DFT results

tetragonal SnTe<sub>2</sub> (I4<sub>1</sub>/amd, No. 141), V<sub>Sn</sub><sup>×</sup> defect, periodic cell with 24 atoms by r²SCAN => mean outward shift of the defect site's first shell of neighbours -0.389 Å, largest shift of a host atom 1.387 Å
monoclinic Cd<sub>2</sub>As<sub>3</sub>I(001) (C2/c, No. 15), 15.6-Å-thick slab by PBEsol => mean distance to the nearest neighbour 2.599 Å, distance between the film's outermost nuclei 14.66 Å, shortest distance between two atoms 2.403 Å
TiN(001), 8.5-Å-thick slab by PBE => surface energy 1.29 J/m²
cubic K(111) (Im-3m, No. 229), 7.5-Å-thick slab by PBEsol => mean distance to the nearest neighbour 4.430 Å, distance between the film's outermost nuclei 5.954 Å, shortest distance between two atoms 4.425 Å
Tl (P63/mmc), (11-20) surface, 10.3 Å film by r²SCAN => work function 3.68 eV [experiment: Tl (hcp, P63/mmc): work function = 3.76 eV (photoelectric)]
K6MnCl8 (Fm-3m) by r²SCAN => formation energy -2.12 eV per atom
orthorhombic SnSi<sub>2</sub>(110) (Imma, No. 74), H-terminated 7.7 Å slab by PET-OMAD-S (machine-learned potential) => surface energy relative to the bulk and H2 molecules 0.189 J/m²
tetragonal ordered Ta<sub>0.5</sub>Nb<sub>0.5</sub>C(110) (P4/mmm, No. 123), 8.9-Å-thick slab by WC => work function 3.58 eV
orthorhombic TiTaMo<sub>2</sub>(010) (Imm2, No. 44), 8.9-Å-thick slab by PBEsol => work function 4.60 eV
tetragonal ordered Sn<sub>0.5</sub>Si<sub>0.5</sub>O<sub>2</sub>(100) (P-42<sub>1</sub>m, No. 113), 9.1-Å-thick slab by MACE-MPA-0+D3(BJ) (machine-learned potential) => surface energy 1.26 J/m²
CoAl6, (001) film, about 13 Å thick, with Ga for the outermost Al by r²SCAN => work function 4.22 eV
CoCu2 (Fm-3m) by MACE-MPA-0 (machine-learned potential) (remark: without LO-TO splitting) => highest zone-center phonon frequency 227 cm⁻¹
cubic SrTiO3 (Pm-3m), Ni substituting for Ti, 1 in 8 by WC => substitution energy 8.12 eV
SiO2 (C2221), (110) surface, 4.3 Å film by PBE => ionization potential 8.35 eV [experiment: SiO2 (amorphous): ionisation energy = 9.4 eV]
CdZnS2 (P63mc), neutral Cd-on-Zn antisite, 32-atom cell, from the pure elements by PBE+D4 (remark: doubtful: it includes the strain energy of another functional's geometry) => formation energy 0.22 eV
trigonal InBNP(11-20) (P3m1, No. 156), 8.4-Å-thick slab by PW91 (remark: doubtful: it includes the strain energy of another functional's geometry) => surface energy 0.67 J/m²
ZrSi2, (110) film, about 7 Å thick, with Ta for the outermost Zr by PBEsol => density of states within about 0.2 eV of the Fermi level 0.575 states/eV per atom
TiMoAl6 (C2/m) by PBE => shortest distance between two atoms 2.693 Å
orthorhombic ordered CsNbI<sub>1.5</sub>Br<sub>1.5</sub> (Amm2, No. 38), Se<sub>I</sub> defect (5-fold site), substitution level 1/9 by r²SCAN => theoretical widest gap near the Fermi level 0.617 eV, theoretical gap between filled and empty levels 0.000 eV
tetragonal LiCuS(101) (P4<sub>2</sub>/mmc, No. 131), 12.7-Å-thick slab by PBEsol => ionization potential 3.56 eV
rhombohedral Al<sub>2</sub>NP (R-3m, No. 166), Si<sub>N</sub> defect, substitution level 1/7 by PBE+D3 => density of states within about 0.4 eV of the Fermi level 0.183 states/eV per atom
orthorhombic Ba<sub>2</sub>OI<sub>2</sub> (Ibam, No. 72) by SCAN (remark: doubtful: it includes the strain energy of another functional's geometry) => formation energy -2.54 eV per atom
Fe3Ge (Pm-3m) by PBE => lattice constant a 3.637 Å [experiment: a = 3.66 Å (cubic L1_2 (ε1))]
tetragonal Al<sub>2</sub>AsN (P4/mmm, No. 123) by LDA => volume 13.3 Å³ per atom
Ta2O5 (C2/m) by PBE => lattice constant a 8.672 Å, lattice constant b 6.742 Å, lattice constant c 5.929 Å, density 5.663 g/cm³, mean distance to the nearest neighbour 1.888 Å, β of the conventional cell 131.6 ° [experiment: Ta2O5 (phase not stated): density = 8.2 g/cm³ (given as specific gravity)]
monoclinic MgCdCaO<sub>3</sub> (C2/m, No. 12) by SevenNet-0 (machine-learned potential) => bulk modulus 99 GPa
monoclinic SnBiSbTe<sub>4</sub> (P2<sub>1</sub>/m, No. 11) by r²SCAN+rVV10 => theoretical band gap 0.39 eV
LuS, (001) slab, thickness ≈ 11 Å by PBE => work function 2.35 eV
monoclinic ordered MgSe<sub>0.75</sub>Te<sub>0.25</sub> (Cm, No. 8) by PBEsol => lattice constant a 14.21 Å, lattice constant b 4.289 Å, lattice constant c 7.417 Å
D019 Ni<sub>3</sub>Sn by PBEsol => formation energy -0.24 eV per atom [experiment: formation enthalpy = -24.6 kcal/mol (MgCd3 type, 298 K)]
orthorhombic CoPtGeSi(010) (Pmc2<sub>1</sub>, No. 26), 6.0-Å-thick slab by PBEsol => density of states within about 0.2 eV of the Fermi level 0.551 states/eV per atom
hexagonal TaSiC<sub>2</sub> (P6<sub>3</sub>mc, No. 186) by PET-MAD-S 1.6 (machine-learned potential) => bulk modulus 209 GPa